First-principles data

We ran r2SCAN+rVV10 on CsMn$_2$Zn$_2$As$_3$ (space group P4mm, #99) and found that its ρ is 5.42 g/cc, its energy above the convex hull of competing phases is -2 meV atom⁻¹ and its cohesive energy is 3.02 eV per atom. We ran r2SCAN+rVV10 on KNa$_2$Bi (space group Fm$\bar{3}$m, #225) and found that its ρ is 4.10 g/cc, its energy above the convex hull of competing phases is -19 meV atom⁻¹ and its cohesive energy is 1.96 eV per atom.